DFT results

tetragonal Y3Zn2Ga [No. 123] / r2SCAN / lowest zone-centre optic mode frequency (negative when imaginary) 82.56 cm-1